Calculated properties

Crystal & Space group & System & Functional & Remark & Result \\
\hline
Si(001)-(2×1):Cl surface with SB steps of the rebonded type, bare only at the reaction site & - & reaction Br* + H* → HBr(g) (recombinative desorption) at two neighbouring rebonded atoms at a step's foot (Si-Br and Si-H), 4.73 nm² supercell & r2SCAN+rVV10 & the saddle may be that of another motion & R(Br-H) in the transition-state geometry, new bond 1.43 Å; d(Si–H) at the TS (bond cleaved) 3.79 Å; d(Si–Br) at the TS (bond cleaved) 2.64 Å; lower bound on the TS imaginary frequency 263 cm^-1 \\
shorted capacitor of monoclinic (P21/c) Hf0.5Zr0.5O2 (001) between Ti-ended TiN(111) electrodes & - & 8 cation planes thick, ordered alloy, clamped to the polar phase's lattice, twofold axis a along the polar phase's long axis, rock-salt TiN strained to fit the film, abrupt single-domain model, planes counted from an interface, mean of both sides & r2SCAN+rVV10 & not checked against measurements & layer-averaged cation Bader charge (cation layer 1) 1.98 e; layer-averaged cation Bader charge (cation layer 2) 2.65 e; layer-averaged cation Bader charge (cation layer 3) 2.66 e; layer-averaged cation Bader charge (cation layer 4) 2.66 e \\
single Al atom on free-standing graphene with an O-doped divacancy (4 rim C atoms replaced by O) & - & - & HSE06+rVV10 on r2SCAN+rVV10 geometries & not checked against measurements & E$_b$ for penetration through the sheet, from the most stable site 1.56 eV \\
splitting of the Ge-Ge bond by HF under aqueous conditions in the GeF$_3$-GeH$_3$ cluster representing germanium & - & 3 added explicit waters, c(etchant) = 1 mol/L, along the associative path & ωB97M-V/C-PCM//B3LYP-D4 & this method missed its lab check; ωB97M-V's barriers for Ge and SiGe are far above those from measured etch rates & largest free energy barrier at 25 °C measured from the reactants or any preceding minimum 184.4 kJ/mol; log10(k$_{Eyring}$/s⁻¹) per bond at 25 °C with 1 mol/L etchant -19.5 \\
reaction MoI4* + Si* → MoI3* + SiI* on Si-terminated hexagonal MoSi2(10-11) & - & - & optB88-vdW//rev-vdW-DF2 & the same calculation in rev-vdW-DF2 missed its lab check; the surface itself rearranges; a lower path, on which other bonds change too, may exist & activation energy relative to the separately adsorbed reactants 0.70 eV \\
interstitial Ru atom in a-SiO$_2$ with an OH:Si ratio of 1:6 & - & mean over the most stable site of each cell & PBEsol on r2SCAN geometries & not checked against measurements; the glass is a bond-switching model; this method may prefer other sites & (+2/+1) CTL above the VBM 1.16 eV; (+1/0) CTL above the VBM 2.69 eV; (0/−1) CTL above the VBM 3.90 eV \\
SiH$_2$Cl$_2$(ads) → SiHCl$_2$(ads) + H(ads) on the Cu(111) surface & - & - & rev-vdW-DF2 & - & transition-state Si–H bond length for the bond being broken 1.94 Å; modulus of the imaginary harmonic frequency of the transition structure on a rigid slab 527 cm^-1; net charge on the adsorbate at the saddle point (Bader partitioning) -0.21 e; ZPE correction to E$_a$,fwd -0.06 eV \\
pristine Ru(0001) & - & C atom (bonded to 2 H, C and Al, and to Ru of the surface; one of 2 alike) of intact adsorbed AlEt3, surface coverage 0.99 nm⁻² & r2SCAN+rVV10 & partly dissociated, with a bond stretched by over 18% & C-H bond length (min) 1.10 Å; maximum bond distance r$_{max}$(C–H) 1.11 Å; C–C bond length 1.52 Å; internuclear distance of the carbon-aluminum bond 2.34 Å; distance from adsorbate C to the bonded surface Ru atom 2.24 Å; height above the topmost non-hydrogen atom of the adsorbate-free surface 2.3 Å \\
gas-phase dissociative electron attachment e⁻ + Sr(allyl)2 → Sr(allyl)⁻ + allyl & - & - & ωB97M-V//ωB97X-D3(BJ) & not checked against measurements & thermodynamic threshold energy at 0 K 1.65 eV \\
product complex of the gas-phase ligand exchange TiCl4 + Al(N(CH3)2)3 → Ti(N(CH3)2)Cl3 + Al(N(CH3)2)2Cl & - & S = 0 & ωB97M-V//ωB97X-D3(BJ) & not checked against measurements & relative enthalpy at 298 K (vs. separated reactants) -207.0 kJ/mol \\
the reaction CH3C(CH)CH3* → CH3C(C)CH3* + H* on Mo/N-terminated β-Mo2N(001) & - & - & harmonic transition-state theory on rev-vdW-DF2 & this method missed its lab check on barriers & log10 k$_{fwd}$ (s⁻¹) at 200 °C 11.9; log10 k$_{fwd}$ (s⁻¹) at 300 °C 12.2; log10 k$_{fwd}$ (s⁻¹) at 400 °C 12.4; base-10 logarithm of the per-site reverse rate constant in s⁻¹ at 300 °C and unit coverages 6.2 \\
gas-phase reaction PH2(OEt) → PH3 + MeCHO & - & - & transition-state theory on PBE0-D3(BJ) & not checked against measurements & log10 k∞ (s⁻¹) at 200 °C -20.9; log10 k∞ (s⁻¹) at 300 °C -14.9; log10 k∞ (s⁻¹) at 400 °C -10.7 \\
aqueous [VO(C2HO4)(OH)(H2O)2]⁺ & - & distorted octahedral, singlet, ligand bound by 2 carboxyl O, protonated at carboxyl O; ligand, in any protonation state: oxalate & ωB97M-V/SMD//B3LYP-D4 with no outer waters & - & smallest Wiberg index between vanadium and a coordinated carboxyl oxygen 0.30; V–O(ligand carboxyl) Wiberg bond order (max.) 0.56; Wiberg bond index between vanadium and the oxo oxygen 2.20; WBO(V–OH) 1.15; lowest V–OH2 Wiberg bond index 0.16; maximum V–OH₂ Wiberg bond index 0.40 \\
orthorhombic MoPt$_2$ & Immm, orthorhombic & J ∥ [010] on (100), single crystal, Fuchs-Sondheimer-type diffuse surfaces with p = 0 & PBEsol + a Boltzmann size-effect model & not checked against measurements; its bulk resistivity comes from a calculation that missed its lab check; the lattice has imaginary phonons at 295 K in one or more functionals & ρ$_{film}$ (5 nm, 295 K) 31.8 μΩ-cm; ρ$_{film}$ (10 nm, 295 K) 24.6 μΩ-cm; ρ$_{film}$ (20 nm, 295 K) 20.9 μΩ-cm \\
asymmetric 43.2° grain boundary (5 -8 4)/(-10 -2 1) (Σ35) in L12 Zr3Al & - & - & DFT-r2SCAN & - & area-normalised excess volume 0.23 Å; d$_{min}$(Al-Al) 2.75 Å; shortest aluminum-zirconium distance 2.76 Å; d$_{min}$(Zr-Zr) 2.72 Å \\
one N atom replacing one O atom in a-InGaZnO$_4$ cooled at a rate of 270 K ps⁻¹ & - & oxygen site, nearest neighbors in the defect-free cell: Ga 1.88 Å, In 2.08 Å, Zn 2.28 Å, In 2.36 Å & HSE06 (relaxed in HSE06) & a learned potential made the glass; not checked against measurements, and a related check on crystals missed; one site in one model; includes a lasting rearrangement of the glass & (+1/0) CTL below the CBM 1.23 eV; (+1/−1) CTL above the VBM 1.45 eV; (+1/0) CTL above the VBM 1.42 eV \\
V_O in a-In-Ga-Zn-O (In:Ga:Zn = 2:1:2) & - & independent structural model 5 with 161 atoms & HISS + transition-state theory with r2SCAN prefactors & a learned potential made the glass; not checked against measurements; corrected for the glass's own relaxation & activation energy for defect diffusion (charge +2, 100–400 °C) 1.68 eV; log10 of the Arrhenius prefactor of the diffusivity in cm²/s for charge +2 between 100 and 400 °C -1.5 \\
the gas-phase reaction Sr(tfac)2 → Sr(tfac) + tfac & - & tfac: trifluoroacetylacetonato & PBE0-D3(BJ) & not checked against measurements & enthalpy of bond dissociation at 298 K 499.4 kJ/mol; reaction entropy at a temperature of 298 K and a pressure of 1 bar 198 J/(mol K) \\
monoclinic zirconium(IV) oxide & - & Ge-O pair (Ge$_{Zr}$–O$_{i}$), most stable geometry for each charge state & DFT-HSE06 & not checked against measurements & relaxation volume in charge state -2 with the Fermi level at the valence band maximum -1.0 Å³; defect relaxation volume in charge state -2 at E$_F$ = E$_{CBM}$ 0.2 Å³; biaxial strain coefficient of the formation energy ((001) plane, tensile strain positive) in charge state -2, Fermi energy at the valence-band maximum 90 meV/%; formation energy strain slope, uniaxial tension ∥ [100], q = -2, E$_F$ − E$_{VBM}$ = 0 46 meV/% \\
NMe3 adsorbed on bare Co(0001) & - & molecular adsorbate, areal density 1.19 nm⁻² & r2SCAN+rVV10 & this method missed its lab check & adsorption energy, defined as E(adsorbate/surface) − E(surface) − E(free adsorbate) -1.20 eV \\
an extra Pb atom in fluorosilicate glass (SiOF) with 7% F & - & charge +2, Fermi level at mid-gap, mean over cells' lowest sites & r2SCAN+rVV10 on r2SCAN geometries & not checked against measurements; the glass is a bond-switching model & insertion energy relative to bulk Pb 2.18 eV; E$_{sol}$ (ref. free Pb atom) -0.92 eV \\
polar orthorhombic hafnium(IV) oxide & Pca2$_1$, orthorhombic & C-Sc pair (CO–ScHf), charge -1, at a 3-fold site of O, C1 symmetry, local vibrational mode: the only one & PBEsol at r2SCAN's lattice & its lab check passed, but had no case like this; the structure may be metastable in r2SCAN; may lie within the host's longitudinal optical band & harmonic frequency ω 822 cm^-1 \\
wurtzite gallium mononitride & P6$_3$mc, hexagonal & Mo dopant on a Ga site (MoGa), q = +3, w/o free-carrier scattering, directional avg. & r2SCAN + T-matrix and Boltzmann transport & this method missed its lab check on dopants that give free carriers; the defect's scattering is probably a little low & critical defect concentration for a 10% drop in κ$_L$ at 300 K 5.6e+18 per cm³; critical defect concentration for a 50% drop in κ$_L$ at 300 K 1.1e+20 per cm³ \\
atomic F adsorbed on bare Ge(111), with adatoms and rest atoms (2×2) & - & coverage of 0.60 nm⁻² & rev-vdW-DF2//r2SCAN+rVV10 & the same calculation in r2SCAN+rVV10 missed its lab check; the gap nearly closes, so it's sensitive to the cell and method & adsorption energy, defined as E(adsorbate/surface) − E(surface) − E(free adsorbate) -4.45 eV; adsorption energy referenced to half a gas-phase F$_2$ molecule -3.27 eV \\
gas-phase dissociative ionization e⁻ + NiF(dmamp) → Ni(dmamp)⁺ + F + 2 e⁻ & - & dmamp: 1-dimethylamino-2-methyl-2-propoxo & r2SCAN-D4//ωB97X-D3(BJ) & not checked against measurements & thermodynamic threshold energy at 0 K 11.61 eV \\
nitrogen vacancy (V_N) in the vicinity of the Al$_2$O$_3$/GaN(0001) interface & - & 3.5-Å depth in GaN relative to interface 2, (000$\bar{1}$) (N-polar) GaN face adjoining Al$_2$O$_3$, bonded to 4 Ga atoms & DFT-HSE06 & one site in one model; not converged with the cell's size; this method missed its lab check & effective electron correlation energy, U_eff, of the defect in charge state +2 -0.13 eV \\
bimolecular surface step from Al(N(CH$_3$)$_2$)2* + Ta(CH$_3$)$_3$Cl$_2$* to Al(N(CH$_3$)$_2$)2Cl* + Ta(CH$_3$)$_3$Cl* on Al$_3$Ta(110) terminated by Al atoms & - & - & RPBE//rev-vdW-DF2 & an adsorbed state has a lower form, perhaps behind a barrier; the program warned about an electronic state; a lower minimum lies just before the saddle & activation energy relative to the separately adsorbed reactants 0.30 eV \\
zinc blende Al0.75Sc0.25N with La on 2.08% of the cation sites & - & stress-free, one quasi-random Al35Sc12LaN48 cell & r2SCAN+rVV10 & - & cell volume normalised by the number of cation sites 23.00 Å³ \\
the aqueous conversion of [In(C5HF6O2)(H2O)4]²⁺ (octahedral, singlet, ligand bound by 2 carbonyl O) to [In(C5HF6O2)(H2O)6]²⁺ (square antiprismatic, singlet, ligand bound by 2 carbonyl O) & - & balanced by liquid water; ligand, in any protonation state: hexafluoroacetylacetonate & LC-ωPBE-D3(BJ)/SMD//B3LYP-D4 with no outer waters & not checked against measurements & standard Gibbs energy difference (products − reactants) at 25 °C 37.1 kJ/mol \\
β polymorph of Ga$_2$O$_3$ (C2/m) with 6.3×10²⁰ tin atoms per cm³ in place of 1.67% of its gallium atoms & - & dopants: neutral and periodic, site neighbors: 6 O, lattice: undoped r2SCAN, site symmetry: m, SOC: off & DFT-r2SCAN & the same calculation in HSE06 missed its lab check & optical band gap widening of the undoped host with the same number of electrons in the rigid-band model 0.845 eV; optical effective mass for the same electron doping modeled by a rigid Fermi-level shift in the undoped host 0.390 mₑ; unscreened plasma frequency ħω_p (rigid-band model of the undoped host, same electron density) 1.50 eV \\
the gas-phase protolysis TaF5 + H2O2 → Ta(OOH)F4 + HF & - & - & r2SCAN-D4//ωB97X-D3(BJ) & the same calculation in ωB97M-V missed its lab check on activation energies; the saddle lies below the separated products & activation enthalpy ΔH‡ at 298 K for the singlet pathway from isolated reactants 2.3 kJ/mol \\
cleavage of fluorine from surface-bound SiF$_3$I, with SiF$_2$I and F both staying adsorbed, on tetragonal WSi$_2$(112) terminated by silicon & - & - & optB88-vdW//rev-vdW-DF2 & the same calculation in rev-vdW-DF2 missed its lab check & E$_a$ from the adsorbed reactant 0.91 eV; E$_{TS}$ − E(gas-phase reactant) 0.44 eV \\